DFT results

At the HISS level, a near-interface oxygen interstitial in SiO2/4H-SiC(11-20) (amorphous SiO2 layer, 0.6 Å away from interface 1, bonded to 2 silicon atom(s) when the charge is +2 and 2 when it is -2) (remark: one site in one model; its rebonding leaves an atom further out short of a bond; the defect moves or rebonds away from this site; not converged with the cell's size; its depth differs with its charge; the same calculation in HSE06 missed its lab check) shows a Fermi level above the 4H-SiC VBM at which charge states 0 and -2 have equal formation energy of 2.83 eV.